Calculated properties

Calculations on the reaction Al(C2H5)2* → Al(C2H5)* + C2H5* on Al/Ru-terminated RuAl(110) with rev-vdW-DF2 (remark: this method puts whole depositions too far uphill) yield a reaction energy (each species adsorbed separately) of -0.35 eV.
With RPBE//rev-vdW-DF2, we obtain for the reaction CH3C(O)2CHC(CH3)O* → acac* + O* on Rh(100) (acac: acetylacetonate) (remark: not checked against measurements) a reaction energy (each species adsorbed separately) of -0.61 eV.
Calculations on the reaction O-Zr(NEtMe)3* → O-Zr(NEtMe)(NMeCHMe)* + HNEtMe (hydrogen transfer between ligands; following O-H* + Zr(NEtMe)4 → O-Zr(NEtMe)3* + HNEtMe; the grafted Zr is bonded to one O and one OH of the surface) on α-cristobalite SiO2(101) with 4.9 single silanols per nm² (1.63 nm² cell) with r2SCAN+rVV10 (remark: not checked against measurements; other bonds change too) yield a reaction energy (to the separated products) of 1.75 eV, a reaction energy (to the adsorbed products, before desorption) of 0.46 eV and a desorption energy of the gaseous product of 1.29 eV.
With rev-vdW-DF2//r2SCAN+rVV10, we obtain for the etch step *NH + HBr(g) → Br (on 3 Mo) + *NH-H (HBr splitting its H-Br bond; once the site has reacted with 1 HBr) on bare (001) surface of β-Mo2N (cell area 1.44 nm²) (remark: not checked against measurements; its electronic state is in doubt; r2SCAN+rVV10's magnetism here may be an artefact; the surface is metastable, as it has a lower form) a reaction energy (from the separated reactants to the product) of -2.04 eV.
With rev-vdW-DF2, we obtain for the reaction SiBrCH3* → CH3* + SiBr* on Si-terminated Mo5Si3(110) (remark: not checked against measurements) a reaction energy (each species adsorbed separately) of 0.29 eV.
With rev-vdW-DF2//r2SCAN+rVV10, we obtain for the etch step (*N)2Si(OH)2 + H2O(g) + H2O(g) → (*N)Si(OH)3 + *NH + H2O(g) (H2O breaking the Si-N back bond, with a second H2O as the proton's relay; once the site has reacted with 1 H2O) on a-Si3N4 surface model with 4.3 NH2 sites and 4.3 NH sites per nm² (site: Si, initial bonds: O 1.65 Å, O 1.66 Å, N 1.74 Å, N 1.74 Å, bond broken: 1.74 Å, cell area: 1.16 nm²) (remark: not checked against measurements; its edge-sharing tetrahedra may be unusually reactive; one patch of a glass that a learned potential made; one site of one small amorphous model; the surface is metastable, as it has a lower form) a reaction energy (from the separated reactants to the separated products) of -0.21 eV and a reaction energy (from the separated reactants to the adsorbed products, before desorption) of -0.56 eV.
Calculations on acetylacetonate ligand loss from AlH2(acac)* on Al-terminated NiAl(100), leaving AlH2* and acac* on the surface (acac: acetylacetonate) with r2SCAN+rVV10//rev-vdW-DF2 (remark: this method puts whole depositions too far uphill; a bond is so stretched that an adsorbate may be little more than its pieces) yield a reaction energy (each species adsorbed separately) of 0.29 eV.
Calculations on the etch step (*Sb)2(*SbF)GaF → the surface without it + GaF(g) (GaF leaving; once the site has reacted with 1 F2) on clean GaSb(110) (cell area 1.58 nm²) with rev-vdW-DF2//r2SCAN+rVV10 (remark: not checked against measurements) yield a reaction energy (to the separated products) of 1.23 eV and a desorption energy of the gaseous product of 0.70 eV.
With RPBE//r2SCAN+rVV10, we obtain for the reaction GeH4 → GeH3* + H* (dissociative adsorption) on clean (110) surface of Ta (surface supercell of 1.23 nm²) (remark: not checked against measurements; other bonds change too) a reaction energy (from the separated reactants to the product) of -3.47 eV.
With optB88-vdW//rev-vdW-DF2, we obtain for the reaction Al(Me-amd)Cl2* → AlCl2* + Me-amd* on Al/Cu-terminated θ-CuAl2(101) (Me-amd: N,N'-dimethylacetamidinate) (remark: this method puts whole depositions too far uphill) a reaction energy (each species adsorbed separately) of 0.47 eV.
Calculations on CH3CH2I* → C2H5* + I* on Ir(111) already carrying 2.9 × 10¹⁴ CH2CHCH2/cm² (A = 1.03 nm²) with RPBE//rev-vdW-DF2 (remark: not checked against measurements) yield a reaction energy (each species adsorbed separately) of -0.76 eV.
Calculations on the reaction Ni(CH3CH(CH2)CH3)Cl* → NiCl* + CH3CH(CH2)CH3* on Al-terminated Ni2Al3(10-11) with r2SCAN+rVV10//rev-vdW-DF2 (remark: this method puts whole depositions too far uphill) yield a reaction energy (each species adsorbed separately) of -0.26 eV.
With r2SCAN+rVV10, we obtain for the reaction Ge-Se + CH3OH → Ge-OCH3 + H-Se of one molecule with one Ge-Se bond in glassy GeSe (for one 2.36 Å Ge–Se bond chosen for its low-energy transition state, attacked Ge coordinated by 4 Se, leaving Se by 2 Ge, Ge–Se–Ge angle 97°) (remark: this method missed its lab check on reaction energies; a learned potential made the glass) a reaction energy (from the free gas and the empty glass, negative if favourable) of 0.41 eV.
Calculations on the reaction Si2H6* → SiH3SiH2* + H* on Si-terminated MnP-type RhSi(011) (axes b < a < c) precovered with 4.4 PF3 per nm² (1.58 nm² cell) with rev-vdW-DF2 (remark: not checked against measurements; an adsorbed state may be short-lived) yield a reaction energy (each species adsorbed separately) of -0.36 eV.
Calculations on Si3H8* ⟶ SiH3SiHSiH3* + H* on a 5.1 nm⁻² F-precovered, Si-terminated PtSi(011) surface (b < a < c) (A = 1.58 nm²) with RPBE//rev-vdW-DF2 (remark: not checked against measurements; it may split as it lands) yield a reaction energy (each species adsorbed separately) of 0.42 eV.
Calculations on Al(CH3)2Cl* + CuCl* → Al(CH3)2Cl2* + Cu* on Al/Cu-terminated η2-CuAl(001) (b < c < a setting) with r2SCAN+rVV10//rev-vdW-DF2 (remark: this method puts whole depositions too far uphill) yield a reaction energy (each species adsorbed separately) of 0.70 eV.
Calculations on the step in which adsorbed NiCl2 and adsorbed B react to give adsorbed NiCl and adsorbed BCl on Ni(111) with optB88-vdW//rev-vdW-DF2 (remark: this method puts whole depositions too far uphill) yield a reaction energy (each species adsorbed separately) of -0.37 eV.
Calculations on the reaction Zr(CH3O)(MeCp)2(CH3)* → Zr(cyclo[C(CH2)CHCHCHCH])(CH3O)(MeCp)(CH3)* + H* on Si-terminated ZrSi2(021) (axes c < a < b) with RPBE//rev-vdW-DF2 (remark: this method puts whole depositions too far uphill) yield a reaction energy (each species adsorbed separately) of -0.15 eV.
With r2SCAN on r2SCAN+rVV10 geometries, we obtain for the reaction La-O + H2 → La-H + H-O of one molecule with one La-O bond in glassy La2O3 (one 2.44 Å bond, chosen for its low-lying saddle point, between the attacked La (bonded to 6 O) and the leaving O (bonded to 4 La, at 90°, 119° and 137° to the bond)) (remark: the same calculation in r2SCAN+rVV10 missed its lab check on reaction energies; a learned potential made the glass; other bonds change too; the search is unsure in glasses with a metal; the attacked bond doesn't fully break) a reaction energy (from the free gas and the empty glass, negative if favourable) of -0.10 eV.
With r2SCAN+rVV10, we obtain for the reaction I* + H* → HI(g) (recombinative desorption) at an adatom and the nearest rest atom (Ge-I and Ge-H) on otherwise clean adatom-terminated Si(111)(2×2) (surface supercell of 1.54 nm²) (remark: not checked against measurements) a reaction energy (to the separated products) of 1.94 eV.
Calculations on the reaction Ta((CH3)3CN)(N(CH3)2)2N* + H* → Ta((CH3)3CN)(N(CH3)2)N* + HN(CH3)2* on N-terminated ε-TaN(10-11) with r2SCAN+rVV10//rev-vdW-DF2 (remark: this method puts whole depositions too far uphill) yield a reaction energy (each species adsorbed separately) of -0.09 eV.
Calculations on the etch step *RuBr + *Br → RuBr2(g) (the Ru is an adatom, and takes Br from the terrace) on Ru(10-10) with 1.1 Br per nm² on its terrace (0.92 nm² cell) with r2SCAN+rVV10 (remark: not checked against measurements; a structure isn't fully relaxed; its electronic state is in doubt; r2SCAN+rVV10's magnetism here may be an artefact) yield a reaction energy (to the adsorbed products, before desorption) of -0.08 eV.
With rev-vdW-DF2, we obtain for the reaction CH* → C* + H* on Si-terminated tetragonal WSi2(112) precovered with 12.1 O per nm² (A = 1.24 nm²) (remark: not checked against measurements; the surface itself rearranges; the layer rearranges into a higher form than its reference, and a lower one may exist; may include a further rebuilding of the surface) a reaction energy (each species adsorbed separately) of 0.69 eV.
With RPBE//rev-vdW-DF2, we obtain for the reaction ZrCp2Cl2* + Al(N(CH3)2)2* → ZrCp2Cl* + Al(N(CH3)2)2Cl* on Al-terminated D023-ZrAl3(110) (remark: this method puts whole depositions too far uphill) a reaction energy (each species adsorbed separately) of -0.20 eV.